DFT results

compound  space group  method  atomic volume [A^3/atom]
orthorhombic La<sub>3</sub>RhO<sub>7</sub>  Cmcm, #63  MACE-MPA-0 (machine-learned potential)  14.5
rhombohedral Co<sub>3</sub>AgPd<sub>2</sub>Sb<sub>6</sub>  R-3, #148  DFT-PBEsol  18.5